| formula | symmetry | system | theory | lowest ω_opt(Γ) (< 0 if imaginary) [cm⁻¹] |
|---|---|---|---|---|
| ordered Ge0.875Sn0.125 | P3m1 | +3% (0001) biaxial strain, out-of-plane dimension fixed | PBE | 40.44 |